[r²SCAN] Hf3NiC (Cmcm, #63), (011) surface, without spin polarization: work function = 3.85 eV
[r²SCAN] La5Si3 (P6_3/mcm, #193), (10-12) surface: work function = 2.90 eV
[r²SCAN] GaTi3N2 (P6_3/mmc, #194), (10-12) surface: work function = 3.44 eV
[r²SCAN] La3Ga2Al9 (Immm, #71), (100) surface: work function = 3.72 eV
[r2SCAN+rVV10] CaBi2 (Cmcm), (150) surface: work function = 3.70 eV
[r²SCAN] BaMg5Sn2 (Immm), (103) surface: work function = 3.88 eV